an O vacancy with added 2 H near the interface of monoclinic HfO2(001) on amorphous SiO2 (0.2 Å into the monoclinic HfO2 from interface 1) was studied in DFT-HSE06 (remark: one site in one model; a metastable level; this method missed its lab check), where its ε(0/-1) − E_VBM (monoclinic HfO2) equals 5.27 eV and its ε(-1/-2) − E_VBM (monoclinic HfO2) equals 4.88 eV.